Calculated properties

Within r2SCAN, trigonal Sr2LuS3 (space group P-3m1) is found to have a B0 of 68 GPa.

Within LDA, cubic Ti3TlN (space group Pm-3m) is found to have a B0 of 182 GPa.

Within r²SCAN+U+rVV10, VOF4 (space group P21/m) is found to have a B0 of 17 GPa.

Within r²SCAN+rVV10, monoclinic PbSn9O20 (space group P2/m) is found to have a B0 of 206 GPa.

Within r2SCAN, tetragonal Sc2Ta2C3N (space group I4/mmm) is found to have a B0 of 267 GPa.

brannerite-type MgV2O6 (space group C2/m) was studied in r²SCAN+U, where its B0 equals 61 GPa.

Cd4In8Sn4AsP15 (space group Cm) was studied in r²SCAN+rVV10, where its B0 equals 68 GPa.

rhombohedral Mg2B2O (space group R-3m) was studied in LDA, where its B0 equals 161 GPa.

Pd5AgHg2 (space group I4/mmm) was studied in r2SCAN, where its B0 equals 145 GPa.

monoclinic ordered MgSn0.5Ge0.5N2 (space group Pc) was studied in r2SCAN, where its B0 equals 146 GPa.

monoclinic ordered W0.5Mo0.5O3 (space group Pc) was studied in r²SCAN+U, where its B0 equals 39 GPa.

Within r2SCAN, InF3 (space group Cmcm) is found to have a B0 of 22 GPa.

tetragonal Ba3AgBi4O12 (space group I4/mmm) was studied in r2SCAN, where its B0 equals 120 GPa.

TlGaAl2S5 (space group Pna21) was studied in r2SCAN, where its B0 equals 27 GPa.

orthorhombic HfTiCuAl5 (space group Pmm2) was studied in r2SCAN, where its B0 equals 121 GPa.

Within r²SCAN+rVV10, tetragonal SmCuAsO (space group P4/nmm) is found to have a B0 of 93 GPa.

orthorhombic lithium thiophosphate (space group Pna21) was studied in r2SCAN, where its B0 equals 25 GPa.

trigonal ordered WBSe2.75S0.25 (space group P-3m1) was studied in r²SCAN+rVV10, where its B0 equals 49 GPa.

tetragonal Ti4Ag3 (space group I4/mmm) was studied in r2SCAN, where its B0 equals 116 GPa.

tetragonal Al4GeAs2Se (space group I-4) was studied in r2SCAN, where its B0 equals 69 GPa.

monoclinic In4PH4I5 (space group P2) was studied in r²SCAN+rVV10, where its B0 equals 13 GPa.

Within PBEsol, Mo2Si5 (space group I4/mmm) is found to have a B0 of 196 GPa.

Within r2SCAN, V3B2 (space group P4/mbm) is found to have a B0 of 270 GPa.

Within r2SCAN, rhombohedral AlSi2C2N (space group R3m) is found to have a B0 of 220 GPa.

Within r²SCAN+rVV10, zinc-blende ruthenium carbide is found to have a B0 of 281 GPa.

Within r2SCAN, hexagonal Ca2CuZn2P3 (space group P63/mmc) is found to have a B0 of 77 GPa.

Within r2SCAN, cubic Sc4Tc3Ni (space group Im-3m) is found to have a B0 of 132 GPa.

hexagonal ScZrN2 (space group P63/mmc) was studied in PBEsol, where its B0 equals 237 GPa.

Within r²SCAN+rVV10, tetragonal AgCuCdAlSe4 (space group I-4) is found to have a B0 of 64 GPa.

ScAlO3 (space group Pbcn) was studied in r2SCAN, where its B0 equals 148 GPa. In the lab, ScAlO3 (GdFeO3-type perovskite, Pnma) shows a bulk modulus of 218 GPa (isothermal, from high-pressure compression).

Within r2SCAN, Hf4TiSnC4 (space group P63mc) is found to have a B0 of 191 GPa.

Within r²SCAN+rVV10, LiScS2 (space group P63mc) is found to have a B0 of 57 GPa.